Computed values

K2PdS (Cmme, orthorhombic) / HSE / theoretical direct band gap 2.13 eV / theoretical E_g^SOC 2.09 eV / D_calc 3.08 g/cc / energy relative to competing phases 131 meV atom⁻¹